At the DFT (r2SCAN) level, diffusion of the pair of substitutional S and a vacancy on Si sites along the (113) twin boundary in C54 TiSi2 (with a the shortest axis and c the longest) (remark: not checked against measurements) shows a segregation energy relative to the same defect in bulk TiSi2 (negative = favourable) of -1.84 eV.